r2SCAN predicts that tetragonal ScW2Al4 (space group I4/mmm, #139) has a colour CIELAB (L*) of 75, a colour CIELAB (a*) of 5, a colour CIELAB (b*) of 2 and a colour CIELAB (C*) of 5.

r2SCAN predicts that CoPt4Be (space group P4/mmm) has a colour CIELAB (L*) of 85, a colour CIELAB (a*) of 1, a colour CIELAB (b*) of 3 and a colour CIELAB (C*) of 3.

r2SCAN predicts that monoclinic Ni3As2Se2 (space group C2/m, #12) has a colour CIELAB (L*) of 81, a colour CIELAB (a*) of 0.00, a colour CIELAB (b*) of 6 and a colour CIELAB (C*) of 6.

r2SCAN predicts that Sr2Pt6SiAs (space group R-3m) has a colour CIELAB (L*) of 75, a colour CIELAB (a*) of 0.00, a colour CIELAB (b*) of 0.00 and a colour CIELAB (C*) of 0.00.